Simulation summary

When K₄NiPdTe₄ (C2/m, no. 12) is calculated with HSE06, the electron effective mass is 0.37 electron masses.

When a sulfur-for-oxygen substitution (site 4 of 4) in YScTa₂O₈ (C2, no. 5) (1/16 substitution) is calculated with HSE06 (remark: doubtful: it includes the strain energy of another functional's geometry), the substitution energy is 4.40 eV.

We ran r2SCAN+rVV10 on a sheet of SrGe2As2 (R-3m) (3 layers) and found that its mean distance to the nearest neighbour is 2.705 Å, its height between the outermost atoms is 23.82 Å and its mean spacing of the layers is 8.583 Å.

When a (100) thin film of Mn₂AlSi (~8 Å thick, indexed on the ordered crystal's axes, outermost Al replaced by In) is calculated with LDA, the density of states within about 0.2 eV of the Fermi level is 0.819 states/eV per atom, the spin polarisation near the Fermi level is -10.44 % and the largest spin moment on one atom is 2.438 μB.

When the (10-10) surface of YCu3Ga2 (P63/mmc) (3.5 Å film) is calculated with HISS, the calculated band gap is 0.00 eV.

We ran PBEsol on the (0 0 1) surface plane of CsI₄ (P2₁/c, no. 14) (15.3 Å thick film) and found that its electron affinity is 3.72 eV.

We ran PBEsol on Ni substituting for Al in AgZn2AlSe4 (I-42m) (1 in 5) (remark: doubtful: the moment doesn't fit the electron count, so bands are partly filled on this k-mesh) and found that its net spin moment of the cell is 2.478 μB and its largest spin moment on one atom is 1.150 μB.

When an isolated sheet of Hf₃SnSe₆Te₂ (Cm, no. 8) (1 monolayer) is calculated with BEEF-vdW, the density of states within about 0.2 eV of the Fermi level is 0.172 states/eV per atom.

We ran LDA on an antimony-for-sulfur substitution (site 1 of 2) in ordered CdS₀.₅Se₀.₅ (I2₁2₁2₁, no. 24) (1/8 substitution) (remark: doubtful) and found that its net spin moment of the cell is 0.223 μB and its largest spin moment on one atom is 0.110 μB.

When a hafnium-for-tantalum substitution (site 3 of 4) in ordered Ta₀.₈Nb₀.₂N (Cm, no. 8) (1/12 substitution) is calculated with r2SCAN (remark: doubtful), the substitution energy is -0.15 eV.

We ran PBEsol on Li2TlSbBr6 (R-3) and found that its calculated widest gap near the Fermi level is 2.257 eV and its calculated gap between filled and empty levels is 2.257 eV.

We ran rev-vdW-DF2 on Ca2Tl2S2BrCl (Pm) and found that its volume is 28.5 Å³ per atom.